Calculated properties

We ran r2SCAN+U on Sr2CoO4 (P21) and found that its ρ_calc is 4.29 g/cm³ and its energy relative to competing phases is 80 meV/atom.
When NbBr2Cl3 (P63/mmc) is calculated with optB86b-vdW, the ρ_calc is 2.98 g/cm³ and the energy relative to competing phases is 62 meV/atom.